Simulation summary

Task: estimate the HSE06 result for HfAgLi2NaS4 (P-42m) (remark: doubtful: it includes the strain energy of another functional's geometry).
Answer: energy of mixing from NaAg3HfS4 and NaLi3HfS4 in the P-43m structure -7.787 meV/atom